* IrPt (C2/m): DFT (PBE) shortest distance from Pt to its first shell of neighbours 2.727 Å, longest distance from Pt to its first shell of neighbours 2.811 Å